Within r2SCAN, with independent particles, Ti2W (P-3m1, No. 164) is found to have an extinction coefficient κ of the film at a wavelength of 193 nm of 2.42, a n_film(193 nm) of 0.80 and an absorber thickness for OD = 3 at λ = 193 nm of 47 nm.